{"compound": "OH⁻ attack on SiH2(SiH3)–Cl (molecular model of silicon after a halogen etch) in water with rupture of the Si–Cl bond", "system": "with 3 extra water molecules treated explicitly, 1 mol L⁻¹ etchant, direct pathway involving no adduct", "method": "ωB97M-V/SMD//B3LYP-D4", "remark": "this method missed its lab check; rough, as its top isn't a saddle", "Gibbs energy barrier at 25 °C (largest rise from the reactants or any minimum reached first) [kJ/mol]": 28.9, "log10 of the Eyring rate per bond in s⁻¹ (25 °C, 1 mol/L of etchant)": 7.7}
{"compound": "MoRhP", "space_group": "Pnma", "system": "crystal structure from r2SCAN, cell edges b, a, c in order of increasing length", "method": "LAK", "ballistic conductance per area (across the (001) plane) [×10¹⁵ S/m²]": 0.181, "ballistic conductance per area (across the (100) plane) [×10¹⁵ S/m²]": 0.234, "ballistic conductance per area (across the (010) plane) [×10¹⁵ S/m²]": 0.345, "ballistic conductance per area (across the (110) plane) [×10¹⁵ S/m²]": 0.311, "ballistic conductance per area (across the (101) plane) [×10¹⁵ S/m²]": 0.221, "ballistic conductance per area (across the (011) plane) [×10¹⁵ S/m²]": 0.315}
{"compound": "cleavage by aqueous OH⁻ of the P–O bond in the PSG cluster model PO(OH)2-OSi(OH)3", "system": "3 further explicit waters, etchant at 1 mol/L, an alternative to the lowest path found, dissociative path", "method": "LC-ωPBE-D3(BJ)/SMD//B3LYP-D4", "remark": "this method missed its lab check; rough, as a constrained structure stands in for a saddle", "Gibbs energy barrier at 25 °C (largest rise from the reactants or any minimum reached first) [kJ/mol]": 149.6}
{"compound": "Si", "system": "In-vacancy complex (In_Si–V_Si), charge -2, spin 1/2, about C2h symmetry, nucleus: Si with 4 Si at 2.35 to 2.37 Å, 2.35 Å from the atom with the most spin, mean of 4 alike", "method": "HSE06 hybrid DFT", "remark": "the isotropic part lacks core polarization", "isotropic ²⁹Si hyperfine coupling a [MHz]": 0.66, "axial ²⁹Si hyperfine coupling b (A∥ = a + 2b) [MHz]": -2.20}
{"compound": "pristine W(110)", "system": "MoOCl4 adsorbed on a full inhibitor layer of 3-hexyne (bound by hexyne → C6H9* + ½ H2; 3.4 per nm²), less one molecule per cell,, supercell area of 1.48 nm²", "method": "transition-state theory on r2SCAN+rVV10", "remark": "not checked against measurements; with estimated vibrations", "Arrhenius activation energy of molecular desorption (400 °C) [eV]": 3.16, "log10 of the prefactor of molecular desorption in s⁻¹ (400 °C)": 18.0, "log10 of the rate constant of molecular desorption in s⁻¹ (250 °C)": -12.5, "log10 of the rate constant of molecular desorption in s⁻¹ (400 °C)": -5.7, "log10 of the rate constant of molecular desorption in s⁻¹ (550 °C)": -1.4}
{"compound": "OH-terminated α-cristobalite SiO2(101) bearing 4.9 single Si–OH groups per square nanometer", "system": "Si atom (in C3H7O2Si; bonded to O and 2 C, and to O of the surface) of the adsorbed product of the step O-SiMe2(NMe2)* + HCOOH → O-SiMe2(O2CH)* + HNMe2 (earlier: SiMe2(NMe2)2 binds at O-H and loses NMe2 as HNMe2), surface concentration Γ = 0.61 nm⁻²", "method": "r2SCAN+rVV10", "remark": "the product may have lower forms", "bond length Si-O [Å]": 1.73, "bond length Si-C [Å]": 1.84, "bond length Si-O (to the surface) [Å]": 1.62, "height above the adsorbate-free surface's top heavy atom [Å]": 1.6}
{"compound": "gaseous Ru(allyl)I(CO)2", "system": "name: (allyl)dicarbonyliodoruthenium", "method": "B2GP-PLYP-D3(BJ)//ωB97X-D3(BJ)", "remark": "not checked against measurements; probably a little low, as the bonds to iodine come out too short", "vertical electron affinity [eV]": 1.60, "anion vertical detachment energy [eV]": 2.68}
{"compound": "amorphous In-Zn oxide (In:Zn = 1:3)", "system": "H on metal at interstitial H (charge -1)", "method": "LAK on r2SCAN geometries", "remark": "such values missed their lab check, which had only other elements; a learned potential made the glass; some sites include a lasting rearrangement of the glass; most sites probably have a lower form", "size of the quadrupole coupling C_Q of ²H (mean over 16 sites) [MHz]": 0.053, "size of the quadrupole coupling C_Q of ²H (lowest of 16 sites) [MHz]": 0.027, "size of the quadrupole coupling C_Q of ²H (highest of 16 sites) [MHz]": 0.076, "scatter (1σ) of the size of the quadrupole coupling C_Q of ²H (over 16 sites) [MHz]": 0.013}
{"compound": "bond scission of adsorbed AlH(CH3O) that gives AlH* and CH3O* on the Al-terminated (110) surface of Al3Ta", "method": "optB88-vdW//rev-vdW-DF2", "remark": "the same calculation in rev-vdW-DF2 missed its lab check; the saddle has no imaginary mode on a rigid slab; the top lies below the separated reactants or products", "activation barrier from the adsorbed reactant [eV]": 0.61}
{"compound": "single V atom on freestanding pristine monolayer 1H-TaS2", "method": "r2SCAN+rVV10 on rev-vdW-DF2 geometries", "remark": "not checked against measurements; noisy, as this method makes the sheet falsely magnetic", "barrier to pass through the sheet from where it lands [eV]": 3.23}
{"compound": "Mn impurity at the hcp Ru (10-12)[1-210] symmetric tilt GB", "system": "substitutional solute on the Ru site, 5.84 atoms nm⁻²", "method": "PBEsol + Landauer transport", "remark": "the same calculation in r2SCAN missed its lab check on pure metals' clean boundaries; the functionals differ widely on the added resistance; what a magnetic solute adds depends strongly on the functional; the functionals differ on the solute's moment; may not be converged; its magnetic state is unsure", "specific resistance of one spin channel alone (spin up) [fΩ m²]": 1.01, "specific resistance of one spin channel alone (spin down) [fΩ m²]": 1.01}
{"compound": "the gas-phase dissociation Ta(OMe)4⁻ → Ta(OMe)3 + OCH3⁻", "method": "ωB97M-V//ωB97X-D3(BJ)", "remark": "not checked against measurements", "dissociation energy at 0 K [eV]": 2.99}